Simulation summary

When Zr2TaC2 (C2/c) is calculated with r²SCAN, the root-mean-square displacement of Zr along one axis at 0 K is 0.033 Å, the root-mean-square displacement of Ta along one axis at 0 K is 0.026 Å and the root-mean-square displacement of C along one axis at 0 K is 0.051 Å.

We ran r²SCAN+U on MnSc2SnO6 (R3) (at a temperature of 600 K) and found that its cubic anharmonic force as a percentage of the harmonic force at classical thermal displacements is 22, its percentage share of four-phonon interactions in the scattering of heat-conducting phonons is 10 and its coherences' conductivity κC as a percentage of total lattice thermal conductivity is 13.

When CrF4 (C2/c) is calculated with r²SCAN+U+rVV10, the root-mean-square displacement of Cr along one axis at 298 K is 0.090 Å and the root-mean-square displacement of F along one axis at 298 K is 0.120 Å.

We ran r²SCAN+rVV10 on GaAl2Te3 (C2/m) (at 300 K) and found that its median free path of the heat carriers is 58 nm, its κ-weighted median phonon speed is 1.6 km s⁻¹ and its median lifetime of heat-carrying phonons is 34 ps.

We ran r²SCAN on La2MgPtO6 (P21/c) (at a temperature of 600 K) and found that its lattice thermal conductivity along the a axis is 2.8 W/(m K), its b-axis lattice thermal conductivity is 2.3 W/(m K) and its κ_lat (c axis) is 2.8 W/(m K).

We ran HSE06+SOC on electrons in the conduction band of Bi(CO3)F (P-62m) and found that its Seebeck coefficient at 600 K and a carrier concentration of 1e+18 cm⁻³ is -642 μV/K, its Seebeck coefficient at 600 K and a carrier concentration of 1e+19 cm⁻³ is -444 μV/K, its Seebeck coefficient at 600 K and a carrier concentration of 1e+20 cm⁻³ is -251 μV/K and its Seebeck coefficient at 600 K and a carrier concentration of 1e+21 cm⁻³ is -103 μV/K.

When Cu2CdSiSe3S (Cm) is calculated with r²SCAN, the upper limit of the phonon spectrum is 481 cm⁻¹, the maximum ωLO(Γ) is 481 cm⁻¹, the mean phonon frequency is 179 cm⁻¹, the Debye temperature from the first moment of the phonon density of states is 343 K, the largest phonon band gap is 95 cm⁻¹ and the vibrational zero-point energy is 33.2 meV/atom.

We ran r²SCAN+U on tapiolite FeTa2O6 (at a temperature of 600 K) and found that its intragrain lattice thermal conductivity along a for a grain size of 100 nm is 3.1 W/(m K), its intragrain lattice thermal conductivity along b for a grain size of 100 nm is 3.1 W/(m K) and its lattice thermal conductivity along the c axis within a single 100 nm grain is 2.5 W/(m K).

We ran r²SCAN+rVV10 on BiAlSe (P21/m) and found that its mean onsite force constant of the bismuth atoms is 105 N/m, its mean onsite force constant of the aluminum atoms is 135 N/m and its mean onsite force constant of the selenium atoms is 118 N/m.

We ran r²SCAN+rVV10 on LaBi3S6 (P21/m) and found that its mean onsite force constant of the lanthanum atoms is 112 N/m, its mean onsite force constant of the bismuth atoms is 101 N/m and its mean onsite force constant of the sulfur atoms is 86 N/m.

When electrons in the conduction band of C8HCsN4O2 (P-1) is calculated with HSE06+SOC (remark: The electrons are so heavy that they may hop rather than move in bands, which the calculation assumes), the Seebeck coefficient at 900 K and a carrier concentration of 1e+18 cm⁻³ is -787 μV/K, the Seebeck coefficient at 900 K and a carrier concentration of 1e+19 cm⁻³ is -588 μV/K, the Seebeck coefficient at 900 K and a carrier concentration of 1e+20 cm⁻³ is -390 μV/K and the Seebeck coefficient at 900 K and a carrier concentration of 1e+21 cm⁻³ is -188 μV/K.

We ran r²SCAN on InAl3(BO3)4 (R32) (at a temperature of 300 K) and found that its cubic anharmonic force as a percentage of the harmonic force at classical thermal displacements is 11, its percentage share of four-phonon interactions in the scattering of heat-conducting phonons is 4 and its coherences' conductivity κC as a percentage of total lattice thermal conductivity is 6.